Computed values

| Compound | Case | Theory | Remark | Result |
|---|---|---|---|---|
| amorphous indium zinc oxide with an atomic In:Zn ratio of 1:2 | O atom (bonded to 2 In and 2 Zn; 3.07 Å from the defect) (the higher in coupling of 2 such) at interstitial H (charge -1; as a hydroxyl; nearest metals Zn at 2.4 Å, In at 2.4 Å, In at 2.8 Å, Zn at 3.0 Å and In at 3.0 Å) | r²SCAN | such values missed their lab check; a learned potential made the glass; it may ionize in a larger cell; metals trap two of the electrons, and in HSE06 such forms are almost never as stable as charge +1 | quadrupole coupling C_Q of ¹⁷O 2.55 MHz; field-gradient asymmetry η 0.43 |
| dissociative electron attachment to gas-phase CH2Br yielding Br⁻ and CH2 | - | PBE0-D3(BJ)//ωB97X-D3(BJ) | not checked against measurements | thermochemical threshold energy at 0 K 0.20 eV |
| Ru(0001) surface with a 1/4 ML p(2×2) oxygen adlayer in hcp hollow sites | C atom (in C14H17Ru; bonded to H, 2 C and Ru; one of 7 alike) of the adsorbed product of the step Ru(EtCp)2 → C14H17Ru* + H* (Ru(EtCp)2 dissociates at a C-H bond of an ethyl's CH3), adsorbed at an areal density of 0.99/nm² | PBEsol ΔSCF on r2SCAN+rVV10 geometries | not checked against measurements; the product may have lower forms | core-level C 1s binding-energy shift (relative to C bonded to H, 2 C and Ru in gaseous Ru(EtCp)2, 1.43, 1.43 and 2.18 Å from its heavy neighbours, after adding the adsorbate-free surface's work function) -0.18 eV |
| gas-phase dissociative ionization e⁻ + InMe2(iBu) → InMe2⁺ + iBu + 2 e⁻ | - | B2GP-PLYP-D3(BJ)//ωB97X-D3(BJ) | not checked against measurements | thermochemical threshold energy at 0 K 8.34 eV |
| hydroxylated (101) surface of α-cristobalite SiO2, 4.9 OH nm⁻², all single silanols | reaction Ge-O-H* + Hf(NMe2)4 → Ge-O-Hf(NMe2)3* + HNMe2 (next cycle's ligand exchange; following O-H* + GeCl4 → O-GeCl3* + HCl and then O-GeCl3* + H2O → O-GeCl2(OH)* + HCl and then O-GeCl2(OH)* + H2O → O-GeCl(OH)2* + HCl and then O-GeCl(OH)2* + H2O → O-Ge(OH)3* + HCl; the grafted Ge is bonded to one O of the surface), in-plane supercell area 1.63 nm² | HSE06-D3(BJ)//r2SCAN+rVV10 | r2SCAN+rVV10 missed its lab check on barriers; a barrierless path may exist; a lower path may exist; includes a rearrangement after desorption | overall barrier (largest rise from any state to a later one, desorption included) 0.31 eV |
| Re on Pt's site in free-standing monolayer 1T-PtSe2 | - | HSE | such sites, shapes and spins missed their lab check | net spin moment (charge +1) 2 μB; distance from the Re atom to its nearest neighbour, Se (charge +1) 2.44 Å; Bader charge of the Re atom (charge +1) 1.08 e; net spin moment (charge 0) 3 μB; distance from the Re atom to its nearest neighbour, Se (charge 0) 2.55 Å; Bader charge of the Re atom (charge 0) 1.14 e |
| the product complex of the gas-phase ligand exchange SnCl4 + AlH(CH3)2 → SnHCl3 + Al(CH3)2Cl | singlet | ωB97X-D3(BJ) | - | Sn-Cl distance (bond that the reaction breaks) 2.85 Å; Sn-Cl Mayer bond order (bond that the reaction breaks) 0.33; Al-H distance (bond that the reaction breaks) 3.79 Å; Al-H Mayer bond order (bond that the reaction breaks) 0.00; Sn-H distance (bond that the reaction forms) 1.68 Å; Sn-H Mayer bond order (bond that the reaction forms) 0.91 |
| α-aluminium oxide | defect pair of interstitial O and H in an interstitial position, charge state -1, C1 symmetry | PBEsol at r2SCAN's lattice | - | bond length H-O (at the defect, 80-site cell, one k-point) 1.026 Å; distance H···O (to the nearest acceptor that the defect's H faces, 80-site cell, one k-point) 1.331 Å; mean distance from O to 3 Al neighbours (for the defect's O, 80-site cell, one k-point) 1.872 Å |
| polar orthorhombic ZrO2 with Ge substituting for 6.25% of the cations | in-plane lattice fixed to the polar phase's (111) plane at +2% biaxial strain, most stable orientation of this phase, one Zr30Ge2O64 special quasirandom structure | GGA-PBEsol | not checked against measurements; the polar phase is strongly distorted; the best-oriented polar phase is strongly distorted | energy relative to the polar Pca21 film 0.0 meV per formula unit |
| clean (001) surface of silicon with 2×1 periodicity | reaction 2 As (top layer) → As2(g) + a dimer vacancy (desorption of a group V dimer) at the two atoms of one dimer (bare As and bare As), in-plane supercell area 2.36 nm² | r2SCAN+rVV10 | its electronic state is in doubt | zero-point correction to the reaction energy (to the separated products) -0.10 eV |
| gaseous tantalum pentaiodide (TaI5) | I atom (bonded to Ta; I-Ta 2.71 Å; one of 2 alike), molecule in vacuo | RPBE ΔSCF on r2SCAN+rVV10 geometries | its lab check passed, but lacked some of these elements | core-level I 3d5/2 binding energy (from the vacuum level, calibrated to one measured line) 625.61 eV; core-level I 3d5/2 binding-energy shift (relative to I bonded to H in gaseous HI) -1.95 eV |
| amorphous oxide with a metal composition of In:Ga:Zn = 2:1:3 | O atom (bonded to 1 In and 3 Zn; 3.59 Å from the defect) at an O vacancy (charge +2; the missing O was bonded to 1 In, 1 Ga and 2 Zn; nearest metals Zn at 2.1 Å, Zn at 2.2 Å, In at 2.4 Å, Ga at 2.5 Å and In at 3.0 Å) | r²SCAN | such values missed their lab check; a learned potential made the glass | quadrupole coupling C_Q of ¹⁷O -1.54 MHz; field-gradient asymmetry η 0.46 |